First-principles data

When a ZrMoGe(001) slab in Pnma (4.1 Å film) is calculated with PBEsol+DMFT, the largest local d moment surviving at long times in the paramagnet is 0.195 μ_B, the largest instantaneous d-shell magnetic moment is 1.819 μ_B and the quasi-particle mass in units of the bare band mass is 1.092.
When a neutral Te-on-Ni antisite in NiTeO4 in P-1 (36-atom cell) is calculated with PBEsol+DMFT, the largest local d moment surviving at long times in the paramagnet is 1.854 μ_B and the largest instantaneous d-shell magnetic moment is 1.901 μ_B.
When CoCuO3 in R-3 is calculated with PBEsol+DMFT, the largest local d moment surviving at long times in the paramagnet is 0.563 μ_B, the largest instantaneous d-shell magnetic moment is 1.462 μ_B and the quasi-particle mass in units of the bare band mass is 2.222.
When MnCoGe in Cmcm is calculated with PBEsol+DMFT, the largest local d moment surviving at long times in the paramagnet is 3.142 μ_B and the largest instantaneous d-shell magnetic moment is 3.382 μ_B.
We ran PBEsol+DMFT on Ni substituting for Zn in ilmenite-type ZnTiO3 in R-3 (1 in 8) and found that its largest local d moment surviving at long times in the paramagnet is 1.849 μ_B and its largest instantaneous d-shell magnetic moment is 1.895 μ_B.
We ran PBEsol+DMFT on the neutral Mn vacancy in CsMnBr3 in P6_3/mmc (30-atom cell) (remark: not the ground state) and found that its largest local d moment surviving at long times in the paramagnet is 4.856 μ_B and its largest instantaneous d-shell magnetic moment is 4.870 μ_B.
When a 2D form of Ti2CF2 is calculated with PBEsol+DMFT, the largest local d moment surviving at long times in the paramagnet is 0.114 μ_B and the largest instantaneous d-shell magnetic moment is 1.473 μ_B.
When a Fe dopant on a Mn site in MnSnF6 in P-1 (1 in 4) is calculated with PBEsol+DMFT, the largest local d moment surviving at long times in the paramagnet is 4.912 μ_B and the largest instantaneous d-shell magnetic moment is 4.921 μ_B.
When MoI3 in Pmmn is calculated with PBEsol+DMFT, the largest local d moment surviving at long times in the paramagnet is 2.205 μ_B and the largest instantaneous d-shell magnetic moment is 2.599 μ_B.
When V3W3N4 in P4mm is calculated with PBEsol+DMFT, the largest local d moment surviving at long times in the paramagnet is 0.176 μ_B, the largest instantaneous d-shell magnetic moment is 1.745 μ_B and the quasi-particle mass in units of the bare band mass is 1.217.
When the neutral Ti vacancy (next to 2 C and 4 N) in CrTiCN in P-1 (32-atom cell) is calculated with PBEsol+DMFT (remark: doubtful: the cells may differ in a second way, such as a distortion that only some of them made, so their differences needn't come from the stated change), the largest local d moment surviving at long times in the paramagnet is 1.610 μ_B and the largest instantaneous d-shell magnetic moment is 2.379 μ_B.
We ran PBEsol+DMFT on an O dopant on a S site (6-fold site) in Nb3S4 in P6_3/m (1 in 16) and found that its largest local d moment surviving at long times in the paramagnet is 0.156 μ_B and its largest instantaneous d-shell magnetic moment is 1.664 μ_B.
We ran PBEsol+DMFT on a Ti3Au4Al(100) slab in I4/mmm (4.4 Å film) and found that its largest local d moment surviving at long times in the paramagnet is 0.937 μ_B, its largest instantaneous d-shell magnetic moment is 1.839 μ_B and its quasi-particle mass in units of the bare band mass is 1.895.
We ran PBEsol+DMFT on the (010) surface of FePt3Ni4 in Immm (3.7 Å film) and found that its largest local d moment surviving at long times in the paramagnet is 2.992 μ_B and its largest instantaneous d-shell magnetic moment is 3.102 μ_B.
We ran PBEsol+DMFT on a Mn dopant on a Ti site (site 1 of 2) in Zr2Ti4NbN7 in Immm (12.5% Mn) and found that its largest local d moment surviving at long times in the paramagnet is 4.501 μ_B and its largest instantaneous d-shell magnetic moment is 4.560 μ_B.
We ran PBEsol+DMFT on Cr3HfTi2N6 in P3m1 and found that its largest local d moment surviving at long times in the paramagnet is 2.690 μ_B and its largest instantaneous d-shell magnetic moment is 2.962 μ_B.
We ran PBEsol+DMFT on Sc4WRu5 in P4/mmm and found that its largest local d moment surviving at long times in the paramagnet is 0.064 μ_B and its largest instantaneous d-shell magnetic moment is 1.501 μ_B.
We ran PBEsol+DMFT on Ti3CoPd2 in P4/mmm and found that its largest local d moment surviving at long times in the paramagnet is 0.335 μ_B and its largest instantaneous d-shell magnetic moment is 1.686 μ_B.
When VPd2NiGe2 in P21/m is calculated with PBEsol+DMFT, the largest local d moment surviving at long times in the paramagnet is 0.446 μ_B, the largest instantaneous d-shell magnetic moment is 1.947 μ_B and the quasi-particle mass in units of the bare band mass is 1.349.
We ran PBEsol+DMFT on BaCuCrS3 in P2_1/m and found that its largest local d moment surviving at long times in the paramagnet is 3.121 μ_B and its largest instantaneous d-shell magnetic moment is 3.320 μ_B.
When HfMn8Al3 in P3m1 is calculated with PBEsol+DMFT, the largest local d moment surviving at long times in the paramagnet is 1.345 μ_B and the largest instantaneous d-shell magnetic moment is 2.424 μ_B.
When Fe substituting for Ge in alpha-GeSe in Pnma (1 in 16) is calculated with PBEsol+DMFT, the largest local d moment surviving at long times in the paramagnet is 3.840 μ_B and the largest instantaneous d-shell magnetic moment is 3.872 μ_B.
When D03 Fe3Si is calculated with PBEsol+DMFT, the largest local d moment surviving at long times in the paramagnet is 2.305 μ_B and the largest instantaneous d-shell magnetic moment is 2.581 μ_B.
When BaSr2FeSn2O9 in P-3m1 is calculated with PBEsol+DMFT, the largest local d moment surviving at long times in the paramagnet is 3.882 μ_B and the largest instantaneous d-shell magnetic moment is 4.023 μ_B.
We ran PBEsol+DMFT on an Ir dopant on a Cu site in η-Ti4Cu2O (1 in 8) and found that its largest local d moment surviving at long times in the paramagnet is 0.430 μ_B and its largest instantaneous d-shell magnetic moment is 1.688 μ_B.
When V3O7 in Pmmn is calculated with PBEsol+DMFT, the largest local d moment surviving at long times in the paramagnet is 0.962 μ_B and the largest instantaneous d-shell magnetic moment is 1.659 μ_B.
We ran PBEsol+DMFT on a neutral Br self-interstitial in RbVOBr4 in C2 (28-atom cell) and found that its largest local d moment surviving at long times in the paramagnet is 1.071 μ_B and its largest instantaneous d-shell magnetic moment is 1.793 μ_B.
We ran PBEsol+DMFT on Ti5Co6Zn in Immm and found that its largest local d moment surviving at long times in the paramagnet is 0.358 μ_B, its largest instantaneous d-shell magnetic moment is 1.624 μ_B and its quasi-particle mass in units of the bare band mass is 1.532.
When a F dopant on a N site in ε-Co3N (1 in 6) is calculated with PBEsol+DMFT, the largest local d moment surviving at long times in the paramagnet is 1.169 μ_B and the largest instantaneous d-shell magnetic moment is 1.744 μ_B.
We ran PBEsol+DMFT on TiMo3S7Te in P3m1 and found that its largest local d moment surviving at long times in the paramagnet is 0.323 μ_B and its largest instantaneous d-shell magnetic moment is 1.742 μ_B.
When Fe5Pt4Ni7 in Pmmm is calculated with PBEsol+DMFT, the largest local d moment surviving at long times in the paramagnet is 2.716 μ_B and the largest instantaneous d-shell magnetic moment is 2.893 μ_B.
We ran PBEsol+DMFT on a neutral Mo vacancy (site 1 of 7) in WMo15 in Cmmm (32-atom cell) and found that its largest local d moment surviving at long times in the paramagnet is 0.091 μ_B and its largest instantaneous d-shell magnetic moment is 1.768 μ_B.